Calculated properties

Crystal	Case	Functional	Remark	¹¹⁵In quadrupolar coupling constant C_Q [MHz]
underdense amorphous InGaZnO4 of density 4.75 g/cm³	In atom (bonded to 5 O; 3.93 Å from the defect) at interstitial H (charge +1; as a hydroxyl; nearest metals In at 2.7 Å, In at 2.8 Å, Zn at 2.9 Å, In at 3.2 Å and In at 3.6 Å)	HSE06 on r²SCAN geometries	such values missed their lab check, which had only other elements; a learned potential made the glass; includes a lasting rearrangement of the glass	233